We ran EAM (force field) on the NiCu2Al (1 1 0) surface (F-43m) (film thickness 10.1 Å) and found that its E_surf is 1.44 J m⁻².
When the Cs3Rb3Cl3IBr2 (0 1 0) surface (Cmm2) (film thickness 8.7 Å) is calculated with PBEsol, the E_surf is 0.17 J m⁻².